Computed values

Crystal, Symmetry, Functional, Remark, Mixing enthalpy with respect to I4/mcm HfSn2 and I4/mcm TiSn2 [meV atom⁻¹]
HfTiSn4, I422, HSE06 hybrid DFT, doubtful: the cell and its end members may not have kept one structure, 7.644